bulk ZnTe (F-43m) in which 1.56% of the tellurium sites are occupied by arsenic (impurity density 2.8×10²⁰ cm⁻³) (neutral dopants in a periodic supercell, lattice constants fixed at the undoped r2SCAN+rVV10 values, without SOC) was studied in r2SCAN meta-GGA (remark: not checked against measurements), where its rms hole–defect scattering matrix element of the dopant multiplied by supercell volume Ω, for q = 0.45 Å⁻¹ at 0.14 eV from the valence band maximum equals 31 eV Å³.

N on O's site next to Zn on In's site in bixbyite In2O3 in Ia-3 (charge +2, spin 1, on the In site with 6 O at a mean 2.19 Å, about C1 symmetry) was studied in HSE06 hybrid DFT, where its N↑ − N↓ summed over all In atoms equals 0.05 electrons, its N↑ − N↓ summed over all N atoms equals 1.22 electrons, its N↑ − N↓ summed over all O atoms equals 0.71 electrons and its N↑ − N↓ summed over all Zn atoms equals 0.03 electrons.

A Bi-for-In substitution (BiIn) in In3AlAs4 in P-43m, no. 215 (alloy with ordered site occupancies) was studied in G0W0 from r2SCAN + r2SCAN+rVV10 relaxation energies (remark: spin-orbit coupling matters here, and is left out; a charge may not be stable; not converged with the cell's size; not checked against measurements), where its (1+/2+) level relative to the valence band maximum equals 0.33 eV.

a tetragonal PbZr0.5Ti0.5O3(001) thin film (space group P4mm) with iridium (001) top and bottom electrodes shorted together (17 cation planes thick, ending in PbO, ordered alloy, fcc Ir strained to fit the film, abrupt single-domain model) was studied in PBEsol with a finer k-mesh on r2SCAN+rVV10 geometries (remark: the same calculation in r2SCAN+rVV10 missed its lab check; includes any change in the interface's bonding), where its ΔφBn on switching P from pointing toward the electrode to pointing away from it equals -0.08 eV.

Within HSE06 ΔSCF on r2SCAN+rVV10 geometries, a C atom (in C10H10O3Y; bonded to H, 2 C and Y; C-C 1.41 to 1.42 Å, C-Y 2.61 Å; one of 7 alike) of the adsorbed product of the step O-Y(C5H5)2* + O3 → O-Y(C5H5)(C5H5O3)* (earlier: YCp3 binds at O-H and loses Cp as CpH) on α-cristobalite SiO2(101) with 4.9 Q³ silanols/nm² (adsorbate coverage of 0.61 per nm²) (remark: not checked against measurements; the product may have lower forms) is found to have a core-level C 1s binding-energy shift (relative to C bonded to H, 2 C and Y in gaseous YCp3) of -0.11 eV.

Within r2SCAN meta-GGA, a Zn atom (neighbours O at 1.96, 2.07 and 2.09 Å; H at 1.67 Å; nearest metal Zn at 2.84 Å; 1.67 Å from the defect) at an O vacancy holding one H (charge -1; as H on metal; the missing O was bonded to 3 In and 1 Zn; nearest metals In at 1.6 Å, In at 2.0 Å, Zn at 2.3 Å, In at 2.7 Å and In at 3.6 Å) in amorphous In-Zn-O with In:Zn = 1:3 (remark: such values missed their lab check; a learned potential made the glass; it may ionize in a larger cell; metals trap two of the electrons, and in HSE06 such forms are almost never as stable as charge +1) is found to have a nuclear quadrupole coupling constant C_Q of ⁶⁷Zn of -25.0 MHz and an EFG asymmetry parameter η of 0.33.

Within HSE06 on r2SCAN geometries, an O atom (bonded to 1 In and 2 Ga; 2.73 Å from the defect) at interstitial H (charge -1; as a hydroxyl; nearest metals In at 2.4 Å, Ga at 2.4 Å, Ga at 2.5 Å, Ga at 2.8 Å and Ga at 3.1 Å) in amorphous In-Ga-O with In:Ga = 1:1 (remark: such values missed their lab check; a learned potential made the glass; it may ionize in a larger cell; metals trap two of the electrons, and in HSE06 such forms are almost never as stable as charge +1) is found to have an oxygen-17 quadrupolar coupling C_Q of 3.93 MHz.

Within HSE06 on r2SCAN geometries, an In atom (bonded to 5 O; 3.88 Å from the defect) at an O vacancy (charge 0; the missing O was bonded to 4 In; nearest metals In at 1.7 Å, In at 2.1 Å, In at 2.1 Å, In at 2.3 Å and Ga at 3.3 Å) in amorphous 3:2:1 indium-gallium-zinc oxide (remark: such values missed their lab check, which had only other elements; a learned potential made the glass) is found to have a quadrupole coupling constant C_Q of ¹¹⁵In of 280 MHz.

Within RPBE on rescaled r2SCAN geometries, a free-standing 0.77 nm diameter [001] nanowire of Al3Hf in I4/mmm, no. 139 (D0_22, 24-atom repeat unit (Al18Hf6)) (remark: not checked against measurements; partly reconstructed from the ideal cut) is found to have a formation energy per atom relative to the parent bulk crystal at 0 K of 0.941 eV/atom and an excess energy normalized by the nominal surface area at 0 K of 1.66 J/m².

Within r2SCAN-D4/SMD//B3LYP-D4, water-induced splitting of the B(OH)2-OSi(OH)3 cluster (borosilicate glass model) at its B-O linkage in aqueous medium (2 additional explicit water molecules, pure water, associative mechanism) (remark: this method missed its lab check) is found to have a ΔGPC relative to isolated reactants (T = 25 °C) of 3.6 kJ mol⁻¹.

SiH2(NEt2)2 adsorbed on fluorinated bixbyite Y2O3(111), with 3.1 bridging F per nm² (undissociated, 0.52 molecules/nm²) was studied in rev-vdW-DF2//r2SCAN+rVV10 (remark: not checked against measurements), where its adsorption energy, defined as E(adsorbate/surface) − E(surface) − E(free adsorbate) equals -1.58 eV.

An ordered monolayer of the phosphonic acid C7H9O3P (R-PO(OH)2 → RPO3H* + H*, R = benzyl, H* on a surface anion) on bare AlN(10-10) (2.59 molecules per nm², 2 per cell) was studied in r2SCAN+rVV10 on rev-vdW-DF2 geometries (remark: this kind of calculation missed its lab check; such changes were mostly too negative; protons moved, so the layer isn't quite the equation's product), where its surface-dipole contribution to the work function change on coating (vacuum-level step, no band bending) equals 0.54 eV.